Computed values

C6HCl2N3O6 (space group C2); r2SCAN+D3(BJ) (remark: doubtful); mean electron mass: 7.22 electron masses
Sr2CaNAs (space group Imma); HSEsol; mean electron mass: 0.20 electron masses
CsKI2O6 (space group Pm), +1.5% biaxial strain in the (001) plane, other dimensions held; vdW-DF-cx; mean electron mass: 0.65 electron masses
wurtzite-stannite copper zinc germanium sulfide (space group Pmn2_1); hybrid DFT (HSE06); mean electron mass: 0.22 electron masses